We ran r2SCAN+D3(BJ) on calcium magnesium palladium oxide (CaMgPd<sub>2</sub>O<sub>6</sub>) in Amm2, No. 38 and found that its average electron effective mass is 1.08 m₀.

We ran HSE06 on strontium magnesium tetrafluoride in I4<sub>1</sub>/a, No. 88 (remark: doubtful) and found that its hole effective mass (harmonic mean over directions) is 3.671 m₀.

We ran HSE06+D3(BJ) on ordered LaOBr<sub>0.5</sub>I<sub>0.5</sub> in P4mm, No. 99 and found that its average volume per atom is 22 Å^3/atom.

We ran BEEF-vdW on SrI2 in R-3m and found that its computed electronic band gap is 4.0 eV.

When intermetallic Ba<sub>2</sub>Pt in R-3m, No. 166 is calculated with AM05, the computed electronic band gap is 0.0 eV.

We ran PET-OMAD-S (machine-learned potential) on Cs<sub>2</sub>SCl<sub>6</sub> in Fm-3m, No. 225 (remark: without LO-TO splitting) and found that its highest phonon wavenumber at q = 0 (without LO–TO splitting) is 358 cm^-1.

We ran SCAN+rVV10 on ordered PbS<sub>0.5</sub>Se<sub>0.5</sub> in R-3m, No. 166 and found that its E<sub>f</sub> is -0.6 eV atom⁻¹.

When ordered Sr<sub>0.5</sub>Ca<sub>0.5</sub>SO<sub>4</sub> in R-3, No. 148 is calculated with RS-DDH, the computed direct band gap is 10.08 eV.